Calculated properties

Formula & Symmetry & Case & Functional & Median optical transition energy [eV] & E$_{strain}$ [meV atom⁻¹] & Shear stress τ [GPa] \\
\hline
BN & F-43m & +2.4% shear strain between [110] and [001] & DFT (PBEsol) & 12.16 & 4.820 & 10.96 \\